1. In₂Mg₂Se₄S in P3̄m1, #164: r2SCAN meta-GGA r2SCAN band gap without spin-orbit coupling 1.27 eV
2. NiCo₃ in Pmmn, #59: r2SCAN meta-GGA volume scaling exponent of the magnetic moment 0.56, B 225 GPa
3. Sr2Pt3In4 in P-62m: r2SCAN meta-GGA average volume per atom 24 Å³/atom
4. K2PbNpSe4 in P2/m: r2SCAN+rVV10 minimum Np–Se interatomic distance 2.80 Å, minimum Pb–Se interatomic distance 3.05 Å, minimum K–Se interatomic distance 3.21 Å